First-principles data

Calculations on B6TeO12 (space group P6) with DFT-HSE06 yield a calculated band gap of 5.69 eV.

Calculations on CdZnTe2 (space group R3m) with DFT-HSE06 yield a calculated band gap of 1.60 eV.